Calculated properties

ordered Cs0.5Rb0.5H (#123) | DFT-r2SCAN | ΔH_mix relative to RbH (Fm-3m) and CsH (Fm-3m): 12.86 meV per atom